r2SCAN meta-GGA run on Si2N2O [Cmc21], cleavage on the (110) plane, sinoite structure, axes c < b < a, cut between atomic planes 1.47 Å apart, with N outermost on both sides finished: dangling-bond density of the as-cut surface = 7.9 per nm², longitudinal stiffness coefficient C_nnnn along the plane normal n = 250 GPa